Computed values

harmonic transition-state theory on rev-vdW-DF2 predicts that the reaction Al(CH3CH(CH2)CH3)2(EtCp)* → Al(CH3CH(CH2)CH3)(EtCp)* + CH3CH(CH2)CH3* on Al/Ru-terminated RuAl(110) (remark: this method missed its lab check on barriers) has a base-10 logarithm of the reactive sticking coefficient at 300 °C of 0.0.

harmonic transition-state theory on optB88-vdW//rev-vdW-DF2 gives the reaction Mo(PhEt)2* → Mo(PhEt)* + PhEt* on Mo(321) precovered with 5.4 CO per nm² (1.67 nm² cell, PhEt: ethylbenzene) (remark: the same calculation in rev-vdW-DF2 missed its lab check on clean surfaces' barriers; may be too fast, as any rise to the separated fragments isn't counted) a log10 of the unblocked reaction probability per gas-surface encounter at 300 °C (no blocking by the layer) of 0.0.

harmonic transition-state theory on r²SCAN+rVV10//rev-vdW-DF2 predicts that the reaction N2H4* → 2 NH2* on Ru(0001) precovered with 1.3 hfac per nm² (1.59 nm² cell, hfac: hexafluoroacetylacetonate) (remark: the same calculation in rev-vdW-DF2 missed its lab check on clean surfaces' barriers; any barrier to entering the layer is left out) has a log10 of the unblocked reaction probability per gas-surface encounter at 300 °C (no blocking by the layer) of 0.0.

harmonic transition-state theory on optB88-vdW//rev-vdW-DF2 predicts that the reaction HCOOH* → CHOH* + O* on Ir(211) precovered with 1.6 (MeCp) per nm² (1.82 nm² cell) (remark: the same calculation in rev-vdW-DF2 missed its lab check on clean surfaces' barriers; any barrier to entering the layer is left out) has a log10 of the unblocked reaction probability per gas-surface encounter at 300 °C (no blocking by the layer) of -0.1.

harmonic transition-state theory on optB88-vdW//rev-vdW-DF2 predicts that the reaction Si3H8* → SiH3SiH2SiH2* + H* on Si-terminated tetragonal WSi2(112) precovered with 9.6 CO per nm² (1.24 nm² cell) (remark: the same calculation in rev-vdW-DF2 missed its lab check on clean surfaces' barriers; the layer has a lower arrangement that the search missed; the surface itself rearranges; counts from the reactant's rearranged layer; the top may be too high, as its layer is in a higher form than the reactant's; the search may have missed a lower arrangement of the layer; may include a further rebuilding of the surface; the layer is metastable; only an estimate, as no saddle converged) has a log10 of the unblocked reaction probability per gas-surface encounter at 300 °C (no blocking by the layer) of -12.5.

harmonic transition-state theory on RPBE//rev-vdW-DF2 gives the surface reaction TaI5* → TaI4* + I* on aluminum-terminated Al3Ta(110) precovered with 3.6 CH3CH(CH2)CH3/nm² (cell cross-section 1.4 nm^2) (remark: the layer rearranges into a higher form than its reference, and a lower one may exist; any barrier to entering the layer is left out; may be too fast, as any rise to the separated fragments isn't counted) a log10 of the unblocked reaction probability per gas-surface encounter at 300 °C (no blocking by the layer) of -19.0.

harmonic transition-state theory on r²SCAN+rVV10//rev-vdW-DF2 predicts that H transfer from adsorbed HCOOH to the surface, leaving adsorbed HCOO, on Rh(111) already bearing 1.9 MeCp ligands per square nanometer (cell cross-section 1.57 nm^2) (remark: the same calculation in rev-vdW-DF2 missed its lab check on clean surfaces' barriers; any barrier to entering the layer is left out; the slab's lower magnetic state isn't used) has a log10 of the unblocked reaction probability per gas-surface encounter at 300 °C (no blocking by the layer) of 0.0.

harmonic transition-state theory on rev-vdW-DF2 predicts that the reaction SiH3CH3* → CH3* + SiH3* on Si-terminated C54-TiSi2(111) precovered with 10.3 CH3 per nm² (cell cross-section 1.36 nm^2) (remark: this method missed its lab check on clean surfaces' barriers; the layer has a lower arrangement that the search missed; the surface itself rearranges; counts from the reactant's rearranged layer; may include a further rebuilding of the surface; the barrier may be too low, as DFT didn't follow the whole path) has a log10 of the unblocked reaction probability per gas-surface encounter at 300 °C (no blocking by the layer) of -26.2.

harmonic transition-state theory on RPBE//rev-vdW-DF2 gives the reaction Al(CH3)2Cl* → Al(CH3)Cl* + CH3* on Al-terminated γ-TiAl(110) precovered with 3.7 CH3CH(CH3)O per nm² (cell cross-section 1.37 nm^2) (remark: the layer rearranges into a higher form than its reference, and a lower one may exist; the search may have missed a lower arrangement of the layer; any barrier to entering the layer is left out; no saddle, as the path falls straight to the products; may be too fast, as any rise to the separated fragments isn't counted) a log10 of the unblocked reaction probability per gas-surface encounter at 300 °C (no blocking by the layer) of -22.4.

harmonic transition-state theory on rev-vdW-DF2 predicts that the reaction SiH4* → SiH3* + H* on Ni-terminated δ-Ni2Si(100) (axes b < a < c) precovered with 1.9 (EtCp) per nm² (cell cross-section 1.57 nm^2) (remark: this method missed its lab check on clean surfaces' barriers; any barrier to entering the layer is left out) has a log10 of the unblocked reaction probability per gas-surface encounter at 300 °C (no blocking by the layer) of 0.0.

harmonic transition-state theory on RPBE//rev-vdW-DF2 gives the dissociation of surface-bound SiI3OC(CH3)(CHC(CH3)(O)) into surface-bound acetylacetonate (acac) and SiI3 on Ni/Si-terminated NiSi(010) (axes b < a < c) (acac: acetylacetonate) (remark: it probably has a faster way to split; may include a sideways shift of the top layer, which this method favours; only an estimate, as no saddle converged) a base-10 logarithm of the reactive sticking coefficient at 300 °C of -4.6.

harmonic transition-state theory on r²SCAN+rVV10//rev-vdW-DF2 predicts that the reaction ScCp2Cl* → ScCp2* + Cl* on Al/Sc-terminated Al3Sc(111) precovered with 6.9 Cl per nm² (2.03 nm² cell) (remark: the same calculation in rev-vdW-DF2 missed its lab check on clean surfaces' barriers; the barrier may be too high, as the path starts above the reactants' lowest state; any barrier to entering the layer is left out; may be too fast, as any rise to the separated fragments isn't counted) has a log10 of the unblocked reaction probability per gas-surface encounter at 300 °C (no blocking by the layer) of -2.8.

harmonic transition-state theory on RPBE//rev-vdW-DF2 gives the reaction SiH3N(CH3)2* → SiH2N(CH3)2* + H* on Si-terminated CoSi2(111) precovered with 4.0 (Cp) per nm² (1.49 nm² cell) (remark: the layer has a lower arrangement that the search missed; the saddle has no imaginary mode on a rigid slab; the layer rearranges into a higher form than its reference, and a lower one may exist; may be too fast, as any rise to the separated fragments isn't counted) a log10 of the unblocked reaction probability per gas-surface encounter at 300 °C (no blocking by the layer) of -25.7.

harmonic transition-state theory on optB88-vdW//rev-vdW-DF2 predicts that the reaction SiH3Cl* → SiH3* + Cl* on Si-terminated PtSi(011) (axes b < a < c) precovered with 17.7 Pt per nm² (1.58 nm² cell) (remark: the same calculation in rev-vdW-DF2 missed its lab check on clean surfaces' barriers; the path may rise further; only an estimate, as no saddle converged; further bonds break past the saddle) has a base-10 logarithm of the reactive sticking coefficient at 300 °C of 0.0.

harmonic transition-state theory on r²SCAN+rVV10//rev-vdW-DF2 gives the reaction AlH3(N(CH3)3)* → AlH2(N(CH3)3)* + H* on Al-terminated θ-CuAl2(001) precovered with 6.2 I per nm² (1.46 nm² cell) (remark: the same calculation in rev-vdW-DF2 missed its lab check on clean surfaces' barriers; any barrier to entering the layer is left out; may be too fast, as any rise to the separated fragments isn't counted) a log10 of the unblocked reaction probability per gas-surface encounter at 300 °C (no blocking by the layer) of -1.9.

harmonic transition-state theory on rev-vdW-DF2 gives SiH3N(CH3)2* → N(CH3)2* + SiH3* on Si-terminated NbSi2(10-12) with 13.7 preadsorbed Si atoms/nm² (cell cross-section 1.53 nm^2) (remark: this method missed its lab check on clean surfaces' barriers; the layer has a lower arrangement that the search missed; the surface itself rearranges) a base-10 logarithm of the reactive sticking coefficient at 300 °C of -2.6.